Formula	Case	Theory	Remark	Result
otherwise bare β2(2×4)-reconstructed GaAs(001) surface	reaction C2H5* + H* → C2H6(g) (recombinative desorption) at a threefold atom at the trench's edge and the dimer atom that it bears (Ga-C2H5 and As-H), 2.55 nm² supercell	r²SCAN+rVV10	the surface rearranged as it relaxed	C-H distance at the transition state (a bond that the reaction forms) 1.62 Å; Ga-C distance at the transition state (a bond that the reaction breaks) 2.15 Å; As-H distance at the transition state (a bond that the reaction breaks) 1.81 Å; lower bound on the transition state's imaginary frequency 1143 cm-1
H-covered InN(0001)-(2×2) surface with N adatoms	reaction CH3(g) + H* → CH4(g) (abstraction by a radical) at a surface N adatom, 1.30 nm² supercell	r²SCAN+rVV10	-	C-H distance at the transition state (a bond that the reaction forms) 1.30 Å; N-H distance at the transition state (a bond that the reaction breaks) 1.27 Å; lower bound on the transition state's imaginary frequency 1373 cm-1